Simulation summary

When the In_{Cu} defect in rhombohedral lanthanum copper oxide LaCuO3 (space group R-3c) (1 out of 8) is calculated with r²SCAN, the electronic DOS in a window of about ±0.4 eV centered on the Fermi energy is 0.257 states/eV per atom.

We ran LDA on the In_{Tl} defect in orthorhombic thallium palladium selenide Tl2Pd3Se4 (space group Fmmm) (1 out of 8) and found that its theoretical E_gap (HOMO-LUMO) is 0.049 eV.

We ran TM on the Pb_{Sn} defect (next to 6 Sn) in trigonal Ba3Sn8Bi intermetallic (space group P3m1) (Pb doping level: 12.5%) and found that its electronic DOS in a window of about ±0.4 eV centered on the Fermi energy is 0.504 states/eV per atom.

When the Ga_{Si} defect (site 1 of 3) in orthorhombic yttrium iron platinum silicide Y2FePt3Si4 (space group C222) (1 out of 12) is calculated with PET-OMat-S (machine-learned potential), the ΔE_sub is 0.2 eV.

When the neutral Zr_{Al} defect in hexagonal zirconium tantalum aluminum carbide ZrTa2AlC2 (space group P63/mmc) (supercell of 48 atoms) is calculated with HSE03 (remark: doubtful: the average over energy may be far from the value at the Fermi level itself, and can even change the other way), the electronic DOS in a window of about ±0.4 eV centered on the Fermi energy is 0.273 states/eV per atom.

We ran sX-LDA on trigonal calcium magnesium oxide Ca2MgO3 (space group P-3m1) (remark: doubtful) and found that its CBM effective mass is 0.37 mₑ.

We ran HSE on the Au_{Mg} defect in orthorhombic magnesium aluminum oxide MgAl2O4 (space group Cmcm) (1 out of 10) and found that its theoretical maximum bandgap in the neighbourhood of the Fermi energy is 2.667 eV, its theoretical E_gap (HOMO-LUMO) is 2.462 eV, its total magnetic moment per cell is 1 μ_B and its largest on-site spin moment is 0.537 μ_B.

We ran r²SCAN on the (100) surface of tetragonal FeCoPt2 intermetallic (space group I4/mmm) (d_slab = 5.7 Å) and found that its work function Φ is 5.0 eV.

When the neutral C_{i} defect in monoclinic iridium palladium nickel silicide IrPd3Ni4Si8 (space group Cm) (32-atom cell, chemical potentials of the pure elements) is calculated with r²SCAN, the E_f is 2.5 eV.

When substitutional Na on the Co site in cubic Co₂Ta (space group Fd-3m, cubic) (1 of 16 replaced) is calculated with HSE, the electronic DOS in a window of about ±0.4 eV centered on the Fermi energy is 0.513 states/eV per atom, the spin polarization near the Fermi level is 21.79 %, the total magnetic moment per cell is 30.12 μ_B and the largest on-site spin moment is 2.017 μ_B.

When the Pd_{Zn} defect in chalcopyrite As2SnZn (1 out of 8) is calculated with HSE, the theoretical E_gap (HOMO-LUMO) is 0.000 eV.

When a neutral Na vacancy in Na2LiRhH6 (space group Fm-3m) (40-atom cell) is calculated with DD-PBE0, the theoretical maximum bandgap in the neighbourhood of the Fermi energy is 3.188 eV, the theoretical E_gap (HOMO-LUMO) is 0.000 eV, the total magnetic moment per cell is 1 μ_B and the largest on-site spin moment is 0.065 μ_B.

We ran r²SCAN on TiMnSb (space group Pnma) (remark: doubtful) and found that its unit-cell edge length a is 6.856 Å, its lattice parameter b is 3.988 Å, its unit-cell parameter c is 8.051 Å, its density is 6.777 g/cc, its average nearest-neighbour interatomic distance is 2.729 Å and its minimum interatomic distance is 2.665 Å.

We ran GGA-PBEsol on monoclinic calcium gallium iodide CaGaI3 (space group C2/m) and found that its static relative permittivity is 11.

When Zr12Ir2TeSe3 (space group P-6) is calculated with SOGGA, the electronic DOS in a window of about ±0.4 eV centered on the Fermi energy is 0.703 states/eV per atom.

We ran HSE on Mo3GeSi5 (space group Imm2) (remark: doubtful: it includes the strain energy of another functional's geometry) and found that its ΔEf is -0.5 eV/atom.